Simulation summary

* orthorhombic MgIr2Pt in Imm2: r²SCAN V/N 14.7 Å³/atom
* orthorhombic CsAg2PS4 in Ama2: r2SCAN+rVV10 density 4.30 g/cm³, energy relative to competing phases 10 meV per atom, cohesive energy of the solid 3.45 eV/atom
* triclinic CaWN3 in P1: r²SCAN net magnetic moment μ 0.00 μB per atom
* monoclinic ordered Hf0.5Zr0.5Se0.5S2.5 in Pm: r²SCAN lightest principal electron mass 0.09 m_e, DOS effective mass of electrons m_de 2.54 m_e, energy separation to the next conduction band at the CBM 0.66 eV, minimum energy separation to the next conduction band for states near the CBM 0.55 eV, effective hole mass m_h* along the direction of smallest mass 0.67 m_e, hole effective mass in the heaviest direction 39.77 m_e